HSE06 hybrid DFT predicts that Cd₃BeSe₄ (I4̄2m) (temperature: 300) has a component of the lattice thermal conductivity tensor along c at 300 K (DFT-HSE06, BTE) of 5.29 W/m-K and a relative increase in HSE06 κ_ph at T = 300 K with all elements monoisotopic of 2.68 %.
an optimally tuned hybrid (PBE-based, with a spin-orbit correction) predicts that CuAlTe2 (I-42d) has a computed E_g^dir − E_g (optimally tuned hybrid) of 0.00 eV.
DD-r²SCANH predicts that cubic perovskite KMgH₃ has an energy by which the lowest direct gap exceeds the band gap with the DD-r2SCANH functional of 2.36 eV.
TASK predicts that K3AuGe4 (Pmmn) has a computed E_g,dir^TASK − E_g,fund^TASK of 0.13 eV.
Boltzmann equation in r²SCAN, with Ga's mass set to 45 predicts that Sc₃GaO₆ (R3̄) (temperature: 300, mass of: Ga, mass: 45.0) has a relative coherence contribution to the lattice thermal conductivity at 300 K (BTE, r2SCAN, one element's mass changed) of 6.19 %, a 4-phonon to total scattering rate ratio τ_4ph⁻¹/τ_tot⁻¹ for heat-carrying modes with one element's mass rescaled (phonon BTE, r2SCAN, 300 K) of 2.5 %, a mean free path Λ_50 at which the normalized cumulative κ_lat reaches 0.5 (r²SCAN BTE, one element's mass modified, T = 300 K) of 54.8 nm, an a-axis lattice thermal conductivity κ_lat at 300 K with mass substitution on one element (r2SCAN, phonon BTE) of 14.56 W/m-K, a r2SCAN lattice thermal conductivity κ_lat in the b direction at 300 K from the Boltzmann transport equation with one element's mass altered of 14.56 W/m-K and a c-axis lattice thermal conductivity at 300 K from the Boltzmann transport equation in r2SCAN with the atomic mass of one element altered of 13.25 W/m-K.
G0W0@r²SCAN predicts that CrB-type HfAl has a G0W0 quasiparticle lifetime of electrons 2 eV above the Fermi level of 7.5 fs, an electron λ_inel (2 eV, G₀W₀) of 3.5 nm, an electron λ_inel (5 eV, G₀W₀) of 0.9 nm, a G0W0 quasiparticle lifetime of holes 2 eV below the Fermi level of 4.6 fs and an inelastic scattering length of holes at 2 eV in the G0W0 approximation of 1.8 nm.
a fit to the RPA's screening (on r²SCAN's bands) predicts that Al₅C₃N (P6₃/mmc) has a range-separation parameter of 1.33 Å⁻¹.
r2SCAN meta-GGA gives the (311̄) surface plane of Y₂Tc₂C₃ (C2/m) a surface energy per unit area of 1.4 J/m².